## D022 NbGa$_{3}$, dilute Tl solute
DFT-r2SCAN results
solution energy of Tl on the Nb site: 3.70 eV
heat of solution of thallium on the niobium sublattice at the solubility limit: 3.70 eV
Tl_Nb defect relaxation volume ΔV$_{rel}$: 18.3 Å^3
binding energy E$_{bind}$ of the Tl–vacancy pair (Tl on the Nb sublattice): -0.22 eV